{"formula": "VHf2SSe5", "sg": "Cm, no. 8", "xc": "r2SCAN+D3(BJ)", "density of states within about 0.2 eV of the Fermi level [states/eV per atom]": 0.391, "spin polarisation near the Fermi level [%]": 67.37, "largest spin moment on one atom [μB]": 1.456}
{"formula": "D022 niobium trialuminide", "case": "sheared by +2.25% between the [100] and [001] axes", "xc": "rev-vdW-DF2", "density of states within about 0.2 eV of the Fermi level [states/eV per atom]": 0.163, "mean Fermi velocity [10⁵ m/s]": 2.863, "energy relative to the unstrained cell [meV/atom]": 2.572, "shear stress [GPa]": 2.288}
{"formula": "chalcopyrite-type zinc silicon phosphide", "case": "(110)-plane biaxial strain: -2.4%", "xc": "optB86b-vdW", "theoretical band gap [eV]": 0.99, "experimental value": "unstrained ZnSiP2 (chalcopyrite, I-42d): band gap = 2.17 eV"}
{"formula": "triuranium silicide (U3Si)", "sg": "I4/mmm, no. 139", "case": "initial structure: Fmmm", "xc": "HSE06 hybrid DFT", "theoretical band gap [eV]": 0.00, "experimental value": "U3Si (phase not stated): band gap = 0 eV (metallic, no gap)"}
{"formula": "HfPdAgAl", "sg": "P42/mmc", "xc": "MACE-MPA-0 (machine-learned potential)", "energy relative to the F-43m order [meV/atom]": 11.37}
{"formula": "Ni8Ga", "sg": "I4/mmm, no. 139", "xc": "HSEsol", "density of states within about 0.2 eV of the Fermi level [states/eV per atom]": 0.358, "spin polarisation near the Fermi level [%]": -38.96, "largest spin moment on one atom [μB]": 0.820}
{"formula": "Ag2CuPO4", "sg": "P1, no. 1", "case": "-1.6% [001] uniaxial strain", "xc": "LAK", "hole mass (harmonic mean over directions) [m_e]": 2.830}
{"formula": "iron(III) sulfide (Fe2S3)", "sg": "P21/m, no. 11", "xc": "DFT (PBEsol)", "shortest distance from Fe to another atom [Å]": 2.182}
{"formula": "ZrPt5Ag2", "sg": "I4/mmm", "xc": "r2SCAN meta-GGA", "elastic constant C33 [GPa]": 235.3, "elastic constant C44 [GPa]": 77.87, "Poisson's ratio (Hill average)": 0.343, "longitudinal speed of sound in a polycrystal [km/s]": 4.140, "transverse speed of sound in a polycrystal [km/s]": 2.024, "elastic Debye temperature [K]": 267.0}
{"formula": "CoNi3Sn2", "sg": "P-3m1, no. 164", "case": "(0001)-plane biaxial strain: -2.4%", "xc": "DFT (PBEsol)", "volume [Å³ per atom]": 12.9}
{"formula": "ZrCo5", "sg": "F-43m", "xc": "OFR2", "remark": "doubtful: it includes the strain energy of another functional's geometry", "formation energy [eV per atom]": -0.14}
{"formula": "spinel zinc gallate", "xc": "MACE-MPA-0 (machine-learned potential)", "volume [Å³ per atom]": 10.8}
{"formula": "Y6PdIn2", "sg": "P-62m, no. 189", "case": "sheared by +2.4% between the [1-100] and [11-20] axes", "xc": "MACE-MPA-0 (machine-learned potential)", "energy relative to the unstrained cell [meV/atom]": 0.941, "shear stress [GPa]": 0.439}
{"formula": "TaRe2Ga", "sg": "P4/mmm", "case": "on the lattice of TaMn2Ga", "xc": "r2SCAN meta-GGA", "density of states within about 0.2 eV of the Fermi level [states/eV per atom]": 0.687, "mean Fermi velocity [10⁵ m/s]": 4.902}
{"formula": "strontium orthovanadate (Sr3V2O8)", "sg": "R-3m, no. 166", "case": "+1.5% [1-100] uniaxial strain", "xc": "r2SCAN meta-GGA", "energy relative to the unstrained cell [meV/atom]": 0.820, "uniaxial stress, positive in tension [GPa]": 1.389}
{"formula": "UPt2Al3", "sg": "P6/mmm", "xc": "DFT-LDA", "remark": "not the ground state", "density of states within about 0.2 eV of the Fermi level [states/eV per atom]": 1.360, "spin polarisation near the Fermi level [%]": 59.06, "largest spin moment on one atom [μB]": 1.526}
{"formula": "ordered In0.8Ga0.2Sb0.4As0.6", "sg": "Cm, no. 8", "case": "(100)-plane biaxial strain: +1%", "xc": "r2SCAN meta-GGA", "longest distance from Sb to its first shell of neighbours [Å]": 2.839, "strain normal to the (100) plane [%]": -0.623}
{"formula": "lithium tetraselenophosphate (Li3PSe4)", "sg": "Pmn21, no. 31", "case": "(010)-plane biaxial strain: -1.6%", "xc": "r2SCAN meta-GGA", "remark": "doubtful", "hole mass (harmonic mean over directions) [m_e]": 1.300}
{"formula": "CrV2CN2", "sg": "Fmmm", "xc": "DFT (PBEsol)", "lattice constant a [Å]": 4.065, "lattice constant b [Å]": 4.068, "lattice constant c [Å]": 12.35, "density [g/cm³]": 6.309, "mean distance to the nearest neighbour [Å]": 1.977, "shortest distance from V to its first shell of neighbours [Å]": 1.919}
{"formula": "RuAl2", "sg": "I4/mmm, no. 139", "case": "+0.5% [001] uniaxial strain", "xc": "revTPSS", "volume [Å³ per atom]": 13.7}
{"formula": "CsCrSb2S7", "sg": "C2, no. 5", "case": "parallel spins", "xc": "PBEsol+U", "net magnetic moment [μB per atom]": 0.27}
{"formula": "Sc2Sn", "sg": "P4/nmm, no. 129", "xc": "PET-MAD-S 1.6 (machine-learned potential)", "formation energy [eV per atom]": -0.63}
{"formula": "SrAg2S2", "sg": "P-3m1, no. 164", "xc": "DFT (PBEsol)", "remark": "doubtful", "static dielectric constant": 15.1}
{"formula": "CuPt3Au3In3", "sg": "P3m1, no. 156", "xc": "PET-OMat-S (machine-learned potential)", "bulk modulus [GPa]": 114}